phosphosilicate glass with one P to eight Si (modelled as Si32P4O74), reaction P=O + H2 → P(H)-OH of one molecule with one P=O bond, at one 1.45 Å bond picked as typical, with the attacked P bonded to O at 1.45, O at 1.57, O at 1.58 and O at 1.58 Å, and the double bond's O to 1 P, with the molecule beside it, before it reacts; r2SCAN+rVV10 (remark: the glass is a bond-switching model); QTAIM charge of the attacked P center 3.74 e; partial charge on the double bond's oxygen from Bader analysis -1.45 e; Bader charge of the molecule-derived attacking H 0.03 e; Bader charge of the transferred hydrogen -0.03 e
Si28B6P4O75 model of BPSG with three B and two P for every 14 Si, reaction P=O + H2 → P(H)-OH of one molecule with one P=O bond, at one 1.46 Å bond picked as typical, with the attacked P bonded to 4 O, and the double bond's O to 1 P, before the molecule comes; r2SCAN+rVV10 (remark: the glass is a bond-switching model); QTAIM charge of the attacked P center 3.76 e; partial charge on the double bond's oxygen from Bader analysis -1.46 e